First-principles data

r²SCAN+U+rVV10 gives CuNOF6 in C2 a density of 2.84 g/cm³ and an energy above competing phases of 172 meV/atom.
r²SCAN+rVV10 predicts that KBaCu2Sb2 in P-3m1 has a density of 5.25 g/cm³, an energy above competing phases of 57 meV/atom, a cohesive energy of 3.38 eV/atom and a states at Fermi level of 0.24 per eV per atom.
DFT-r2SCAN predicts that Hf3Ta2C5 in Immm has a density of 13.41 g/cm³, an energy above competing phases of 11 meV/atom, a cohesive energy of 8.26 eV/atom and a states at Fermi level of 0.23 per eV per atom.
optB86b-vdW predicts that Ba6Zn2Ga in Fmmm has a density of 4.61 g/cm³, an energy above competing phases of -9 meV/atom and a states at Fermi level of 0.92 per eV per atom.